r²SCAN predicts that a fluorine-on-phosphorus substitution (F_P) in 3C-GaP (charge q = 0, off-site relaxation of F, quasi-interstitial beside the vacant site) has a displacement of F from the lattice site of 1.12 Å.